Pb3Ti2SnO9 in Cm, +3% shear strain between [001] and [010]
functional: r2SCAN meta-GGA
mean distance to the nearest neighbour: 2.028 Å
shortest distance from Pb to its first shell of neighbours: 2.448 Å
longest distance from Pb to its first shell of neighbours: 3.078 Å